| crystal | space group | case | functional | surface energy σ [J/m²] |
|---|---|---|---|---|
| monoclinic TiW2O6 | #14 | (11-1) surface | DFT-r2SCAN | 1.29 |
| triclinic Rh5Bi8 | #2 | (100) surface | DFT-r2SCAN | 0.50 |